Calculated properties

| formula | space group | system | theory | result | observed |
|---|---|---|---|---|---|
| TaPbSe2 | P-6m2 | -3% uniaxial strain along [11-20], other dimensions held | DFT-PBE | D(E) averaged from about 0.2 eV below to about 0.2 eV above EF 0.391 states/eV per atom; Fermi velocity averaged over the Fermi surface 5.093 10⁵ m/s; uniaxial tensile stress (negative in compression) -4.184 GPa | - |
| In4PbI6 | Pbam | - | MACE-MPA-0 (machine-learned potential) | Voigt–Reuss–Hill shear modulus 4.31 GPa; Young's modulus (Voigt–Reuss–Hill average) 11.59 GPa; ν_VRH 0.343; longitudinal wave speed cL in a polycrystal 1.867 km s⁻¹; transverse acoustic velocity vT in polycrystalline form 0.912 km s⁻¹; Debye temperature ΘD from the average sound velocity 88.06 K | - |
| Cu2SSe | P4mm | on the lattice of Fe2SSe | DFT (LDA) | calculated E_gap 0.00 eV | - |
| Y3TaO7 | Cmmm | - | DFT-PBE | mass density 6.165 g/cm^3; mean nearest-neighbour distance 2.105 Å; length of lattice vector a 7.413 Å; b-axis lattice constant 10.61 Å; c-axis lattice parameter 3.832 Å; avg. 1NN shell distance (Y site) 2.381 Å | - |
| NbP | P-6m2 | - | optB88-vdW | volume per atom 16.3 Å³ per atom | - |
| monoclinic HfO2 | - | - | mBJ | calculated E_gap 5.65 eV | band gap 5.8 eV (monoclinic) |
| PbSnO2 | - | two-dimensional (2D) nanosheet, +0.8% biaxial strain in its plane | PBE0@PBE | valence band maximum below the vacuum level 5.64 eV | - |
| AuIn4 | I4/mmm | - | r2SCAN+rVV10 | calculated E_gap 0.00 eV | - |